DFT results

CaPdF6(01-12) (R-3) covered by Pt2Ge(11-21) (P-62m) was studied in r²SCAN+rVV10 (remark: this method failed a lab check: work of separation), where its ideal work of separation equals 1.08 J m⁻².

Within r²SCAN+rVV10, In4Se3(010) (Pnnm) covered by ZrSi(111) (Cmcm) (remark: this method failed a lab check: work of separation) is found to have an ideal work of separation of 0.61 J m⁻².